At the vdW-DF-cx level, the V_Pd× defect (11-fold site) in strontium palladium antimonide SrPd₆Sb₄ [P6̄m2] (33-site supercell, all Δμ = 0 relative to the elemental phases) (remark: doubtful: it includes the strain energy of another functional's geometry) shows an E_form of 1.04 eV. At the r2SCAN+D3(BJ) level, the V_W× defect in ordered Ta₀.₅Nb₀.₅WS₄ [P6̄m2] (48-site supercell, all Δμ = 0 relative to the elemental phases) shows an E_form of 6.46 eV.